Simulation summary

Compound & Symmetry & Case & Theory & Theoretical energy gap [eV] & measured \\
\hline
Ba₅B₃O₉Cl & C222₁, #20 & - & G0W0 with spin-orbit coupling & 6.22 & - \\
FeSrF₅ & C2/c, #15 & - & r2SCAN meta-GGA & 2.43 & - \\
In₄Ni₂O₉ & Cmcm, #63 & - & r2SCAN+U & 0.54 & - \\
Bi₂Sb₂Te₃ & R3̄m, #166 & - & HSE06 with spin-orbit coupling & 0.00 & - \\
tetragonal BaCN₂ & - & - & r2SCAN meta-GGA & 3.05 & - \\
GaPdS₃ & Pbam, #55 & - & r2SCAN+rVV10 & 0.44 & - \\
Nb₃YO₆ & Cm, #8 & - & HSE06 hybrid DFT & 1.06 & - \\
LuTe₂ & C2/m, #12 & - & r2SCAN meta-GGA & 1.09 & - \\
AuGe₂BO₆ & C2, #5 & - & r2SCAN meta-GGA & 1.23 & - \\
Ni5HfO4(BO3)2 & Pnma & - & r2SCAN+U & 3.38 & - \\
ScCsO₂ & I4̄2d, #122 & - & HSE06 hybrid DFT & 5.24 & - \\
Ru₂MgTe₅ & P2₁/c, #14 & spin-restricted & r2SCAN meta-GGA & 0.82 & - \\
InYbBaF₇ & P2/c, #13 & - & r2SCAN meta-GGA & 0.00 & - \\
SiNBr & P2₁/c, #14 & - & G0W0 with spin-orbit coupling & 6.73 & - \\
Bi2Fe2O7 & Ima2 & - & HSE06 hybrid DFT & 0.72 & - \\
Sn₄Si & P3̄m1, #164 & - & r2SCAN meta-GGA & 0.00 & - \\
SnLu₂O₄ & C2/c, #15 & - & r2SCAN+rVV10 & 1.89 & - \\
scheelite-type YVO4 & I41/a & - & r2SCAN meta-GGA & 3.17 & YVO4 (I41/amd): band gap 3.5 eV (host of activated phosphor) \\
Cd₅TiK & P4/nmm, #129 & - & r2SCAN meta-GGA & 0.00 & - \\
InZnMgAgTe₄ & I4̄, #82 & - & r2SCAN+rVV10 & 1.32 & - \\
Ir₂S₃ & Pbcn, #60 & spin-restricted & r2SCAN+rVV10 & 1.09 & - \\
beta-GaLiO₂ & - & - & r2SCAN meta-GGA & 3.97 & band gap 5.6 eV (orthorhombic) \\
Sr₄O₆S₂ & P1̄, #2 & - & r2SCAN meta-GGA & 4.22 & - \\
Li₃WO₅H & P1̄, #2 & - & r2SCAN meta-GGA & 4.26 & - \\
Sr₂SbI & R3̄m, #166 & - & r2SCAN meta-GGA & 1.53 & - \\
KSbTe₂ & R3̄m, #166 & - & G0W0 with spin-orbit coupling & 1.18 & - \\
Ni₃Ac₂O₉ & I23, #197 & - & r2SCAN meta-GGA & 1.08 & - \\
FeLa₂Te₄ & I4̄m2, #119 & - & r2SCAN+rVV10 & 0.00 & - \\
La₂SbO₅ & P2₁/c, #14 & spin-restricted & r2SCAN+rVV10 & 3.32 & - \\
V₂PtO₆ & P4₂/mnm, #136 & - & r2SCAN meta-GGA & 0.33 & - \\
Al₂MnBeO₆ & I4₁/amd, #141 & - & HSE06 hybrid DFT & 3.05 & - \\
AgP3 & I-42d & no spin & r2SCAN+rVV10 & 0.73 & - \\